Calculated properties

MACE-MPA-0+D3(BJ) (machine-learned potential) gives trigonal In2GaAl3N6 in P31m (uniaxial strain ε = +2.4% along [0001]) an average volume per atom of 12.4 Å3/atom.

DFT (PBEsol) gives hexagonal LiScS2 in P-6m2 (remark: doubtful) an average volume per atom of 20.4 Å3/atom.